With r²SCAN with HSE06 band edges, we obtain for Mg_Al in ordered Ga0.25Al0.75N [P-43m] (Δμ at the growth limit of lowest defect ΔHf) (remark: further charges may be stable) a formation energy with Fermi level in mid gap of 1.01 eV.
With r²SCAN+rVV10 with HSE06 band edges, we obtain for a Dy atom occupying a Te lattice site in TeSe2 [R-3m] (at the allowed chemical potentials that minimize its formation energy) a formation energy with Fermi level in mid gap of 0.59 eV.
With HSE06, we obtain for the (103) surface of CuBS2 [I-42d] (ending in S over B, from the bulk band edges) an electron affinity of 3.99 eV.
With r²SCAN+rVV10, we obtain for the (101) face of LiEuSb [Pnma] (outermost layer Li, subsurface Sb) a tensile surface stress averaged over directions of 0.3 N/m.
With r2SCAN, we obtain for neutral v_Se in ordered BeTe0.6Se0.4 [I-4m2] (Se-rich limit) a unrelaxed formation energy of 5.48 eV and a change of net moment of 0.0 μB.
With r2SCAN, we obtain for the (01-12) surface of K2PbCr2O8 [R-3m] (ending in O over K, from the bulk band edges) an electron affinity of 3.87 eV.
With r²SCAN with HSE06 band edges, we obtain for v_F in rutile MgF2 a zero phonon line (hole capture at charge 0) of 6.97 eV, a relaxation energy (hole capture at charge 0) of 2.11 eV, a mean phonon energy (hole capture at charge 0) of 51 meV, a lower bound on the Huang Rhys factor (hole capture at charge 0) of 41.0, a classical barrier to nonradiative capture (hole capture at charge 0) of 2.79 eV and an emission peak if radiative (hole capture at charge 0) of 4.86 eV.
Calculations on the (001) face of Cs2KRh(CN)6 [P2_1/c] (outermost layer N, subsurface a half-occupied layer of Cs and C, from the bulk band edges) with HSE06 yield an ionization potential of 7.59 eV.